{"formula": "amorphous oxide of In and Ga in the atomic ratio 1:5", "case": "O atom (bonded to 1 In and 2 Ga; 2.14 Å from the defect) at interstitial H (charge -1; as a hydroxyl; nearest metals Ga at 2.2 Å, Ga at 2.3 Å, Ga at 2.3 Å, Ga at 2.6 Å and Ga at 2.7 Å)", "xc": "LAK on r²SCAN geometries", "remark": "such values missed their lab check; a learned potential made the glass; metals trap two of the electrons, and in HSE06 such forms are almost never as stable as charge +1; includes a lasting rearrangement of the glass", "electric quadrupole coupling constant C_Q of the O-17 nucleus [MHz]": 5.94}
{"formula": "amorphous oxide with a metal composition of In:Ga:Zn = 2:3:1", "case": "O atom (bonded to 2 Ga and 1 Zn at 1.83 to 2.03 Å), non-defective cell, melt-quench realization 3", "xc": "r²SCAN with semicore states", "remark": "such values missed their lab check; a learned potential made the glass", "electric quadrupole coupling constant C_Q of the O-17 nucleus [MHz]": 5.81}
{"formula": "amorphous oxide of In and Ga in the atomic ratio 1:2", "case": "O atom (bonded to 1 In and 2 Ga; 3.59 Å from the defect) at interstitial H (charge -1; as a hydroxyl; nearest metals Ga at 2.3 Å, Ga at 2.4 Å, Ga at 2.6 Å, Ga at 3.0 Å and In at 3.3 Å)", "xc": "HSE06 on r²SCAN geometries", "remark": "such values missed their lab check; a learned potential made the glass; metals trap two of the electrons, and in HSE06 such forms are almost never as stable as charge +1", "electric quadrupole coupling constant C_Q of the O-17 nucleus [MHz]": 5.74}